First-principles data

MgIr2Sn2 (Pmmn), neutral Mg vacancy, 30-atom cell, from the pure elements by DFT-PBEsol → ΔEf 2.4 eV
CuPt (I41/amd), (001) facet, 9.5 Å slab by TM (remark: doubtful: it includes the strain energy of another functional's geometry) → surface formation energy 2.4 J/m²
ordered YSc0.5Al0.5N2 (C2/m), (010) facet, 4.9 Å slab by DFT-PBEsol → surface formation energy 2.4 J/m²
Sc3SiTe2 (C2/m), P substituting for Te (site 2 of 3), 1 in 12 by MACE-MPA-0 (machine-learned potential) → substitution energy E_sub 0.0 eV